Calculated properties

| formula | symmetry | method | formation energy [eV per atom] |
|---|---|---|---|
| LiGaN | P$\bar{3}$m1 | HSE06 | -0.47 |